First-principles data

With r2SCAN molecular dynamics, we obtain for the recoil ejection of Cl from the surface of α-quartz SiO2(0001) with 9.7 geminal silanols per nm² after addition of 4.2 HCl per nm² (kick along the outward normal to the Cl atom, which has no covalent bonds to the surface and lies 1.03 Å below the highest atom, 1.44 nm² cell at 0 K, one trajectory after a recoil of 2.07 eV, the departing fragment being the kicked atoms with any ligands that hung on them, less any that have broken away) (remark: may be off, as the trajectory didn't conserve energy well) a force pulling the departing fragment back at t = 155.8 fs of -0.31 eV/Å, a force pulling the departing fragment back at t = 193.09 fs of 0.36 eV/Å, a force pulling the departing fragment back at t = 243.39 fs of 0.62 eV/Å, a force pulling the departing fragment back at t = 294.81 fs of 0.83 eV/Å, a force pulling the departing fragment back at t = 342.34 fs of 0.59 eV/Å and a force pulling the departing fragment back at t = 394.16 fs of 1.01 eV/Å.